Computed values

At the r2SCAN+rVV10 level, hexagonal Al3PdSc3Ge2 in P-62m shows a magnetic moment of 0.0 μ_B/atom.

According to r²SCAN, CuGeAs2 in I-42d has a magnetic moment of 0.0 μ_B/atom.

At the r²SCAN level, hexagonal BePd6Sb2 in P-62m shows a magnetic moment of 0.0 μ_B/atom.

At the r²SCAN level, As2O5 in P212121 shows a magnetic moment of 0.0 μ_B/atom.

At the r²SCAN level, orthorhombic Ga3Ni4Ce2 in Cmce shows a magnetic moment of 0.0 μ_B/atom.

According to SCAN, wurtzite-derived BeSiN2 has a magnetic moment of 0.0 μ_B/atom.

According to HSE06+D3, cubic Sc4C3 in I-43d has a magnetic moment of 0.0 μ_B/atom.

According to r2SCAN+U, cubic Rh2MnO4 in Fd-3m has a magnetic moment of 0.0 μ_B/atom.